DFT results

1. InGa3Se4 in Pmm2, Sb substituting for Se (site 2 of 4), 1 in 16: r2SCAN+rVV10 (remark: doubtful) M_tot per cell 0.188 μB, maximum atom-resolved spin moment 0.052 μB